{"compound": "L21 TiCu2Al", "system": "+2% isotropic strain within the (110) plane", "method": "DFT-LDA", "remark": "without LO-TO splitting", "maximum zone-center phonon frequency (no LO-TO splitting) [cm^-1]": 307}
{"compound": "TiAl", "space_group": "Pmma", "method": "optB88-vdW", "volume per atom [Å3/atom]": 16.1}